DFT results

Formula & Symmetry & Case & Method & Remark & Result \\
\hline
monoclinic Ca2 Hf3 O8 & C2/m, #12 & - & PBEsol & - & lowest q = 0 optical phonon frequency ν_opt (minus sign if imaginary) 90.12 1/cm; average high-frequency dielectric constant 3.864; orientationally averaged refractive index in the long-wavelength limit 1.966 \\
Ba2SnTe3 & P-3m1 & neutral Li interstitial, 24-atom cell, from the pure elements & HSE06 & doubtful: it includes the strain energy of another functional's geometry & E_form -0.01 eV \\
CaYPt4In2 & P-6m2 & (11-20) surface, 6.8 Å film & HSE06 & doubtful: it includes the strain energy of another functional's geometry & surface energy σ 1.15 J m⁻² \\
orthorhombic Al1 Co1 Ir4 Pt6 & Amm2, #38 & - & PBEsol & not the ground state & volume per atom 14.2 Å^3/atom \\
trigonal Al3 Co2 Cu4 Pt1 & P3m1, #156 & Ni incorporated on the Cu sublattice (site 4 of 4), site fraction 1/12 & r2SCAN & - & DOS within ~0.4 eV of E_F 0.489 states/eV per atom; spin polarization ratio near the Fermi energy -27.11 %; total spin magnetic moment of the cell 10.44 μ_B; largest local spin magnetic moment μ_spin 1.836 μ_B \\
CsKCdSn & Amm2 & neutral Cs vacancy, 32-atom cell & HSE12 & doubtful & total spin magnetic moment of the cell 1 μ_B \\
LaPt2AlSi & P4/nmm & - & r2SCAN & - & DOS within ~0.4 eV of E_F 0.625 states/eV per atom \\
orthorhombic Ge1 Si2 & Pmna, #53 & (001) surface, hydrogen-terminated film, 5.5 Å thick & PBEsol & - & EA 3.35 eV \\
hexagonal B1 Pt2 & P6₃/mmc, #194 & Ag incorporated on the Pt sublattice, site fraction 1/16 & vdW-DF-cx & - & DOS within ~0.4 eV of E_F 0.465 states/eV per atom \\
orthorhombic germanium dioxide & Pna2₁, #33 & (010) surface, 14.3 Å thick film & PBEsol & - & EA 5.76 eV \\
tetragonal At1 F1 Ra1 & P4/nmm, #129 & - & r2SCAN & - & enthalpy of formation -3.14 eV atom⁻¹ \\
monoclinic Cd4 S3 Te1 & Cm, #8 & (010) surface, 8.5 Å thick film & BLYP & - & valence band maximum below the vacuum level 5.50 eV \\
tetragonal I3 O1 W1 & P4₂/mnm, #136 & neutral interstitial O, 40-atom simulation cell & r2SCAN & - & DOS within ~0.4 eV of E_F 0.516 states/eV per atom \\
cubic silver astatide & F4̄3m, #216 & neutral Ag vacancy, astatine-rich, 32 atoms/cell & r2SCAN & - & E_form -0.31 eV \\
V2Ni9Ge & P4/mmm & - & r2SCAN+rVV10 & - & DOS within ~0.4 eV of E_F 0.856 states/eV per atom; spin polarization ratio near the Fermi energy 39.62 %; largest local spin magnetic moment μ_spin 0.661 μ_B \\
tetragonal Ge1 Mn2 Ni1 & P4/mmm, #123 & neutral Mn antisite on the Ge site, 32-atom supercell, elemental reference states & r2SCAN+rVV10 & - & E_form 0.95 eV \\
tetragonal zinc silicate & I4̄2d, #122 & H incorporated on the O sublattice, site fraction 1/16 & CAM-B3LYP & - & calculated HOMO-LUMO energy gap ΔE_HL 3.992 eV; total spin magnetic moment of the cell 1 μ_B; largest local spin magnetic moment μ_spin 0.085 μ_B \\
monoclinic Hg4 Mg4 S1 Se1 Te6 & Cm, #8 & - & PET-OMat-S (machine-learned potential) & - & enthalpy of formation -0.53 eV atom⁻¹ \\
tetragonal Cr1 Mo2 W1 & P4mm, #99 & - & LDA & - & DOS within ~0.2 eV of E_F 0.630 states/eV per atom; mean carrier speed at the Fermi energy 4.022 10⁵ m/s \\
tetragonal Ga3 Rh2 Ru1 & P4/mmm, #123 & neutral Ga vacancy (14-fold site), 24-atom supercell, elemental reference states & r2SCAN & - & E_form 2.71 eV \\
chalcopyrite zinc tin phosphide & - & Nb incorporated on the Sn sublattice, site fraction 1/8 & r2SCAN & - & substitution energy E_sub 0.39 eV \\
Zr3CoAl3Sn2 & P-62m & (10-10) surface, 18.1 Å film & HSE06 & - & work function Φ 3.74 eV \\
Y2Rh2Zn & C2/c & - & PBEsol & - & Debye temperature Θ_D from the average sound velocity 262.8 K \\
hexagonal zinc indium sulfide & P6₃mc, #186 & two-dimensional crystal, 1L & r2SCAN+D3(BJ) & doubtful & work function Φ 6.57 eV \\